Simulation summary

- PH3 on Co(0001) with every fcc hollow filled by H, intact molecule, surface coverage 1.19 nm^-2: RPBE closest bonding distance of adsorbate P to surface Co 2.25 angstrom